Computed values

DFT-r2SCAN gives a Ga atom (with a share of the trapped electrons; neighbours O at 1.87, 1.90 and 1.94 Å; nearest metal Ga at 2.66 Å; 1.6 Å from the defect) at an O vacancy (charge 0; the missing O was bonded to 2 Ga and 1 Zn; nearest metals Ga at 1.5 Å, Ga at 1.6 Å, Zn at 1.9 Å, Ga at 3.5 Å and Zn at 3.5 Å) in In-Ga-Zn oxide (amorphous, 1:3:2 metal atomic ratio) (remark: not checked against measurements; a learned potential made the glass; with the core hole its sign may differ) an initial-state chemical shift of the Ga 1s binding energy from its mean in the defect-free film of 0.72 eV and a Ga 1s BE shift (initial state only, same atom, defective minus pristine) of 0.31 eV.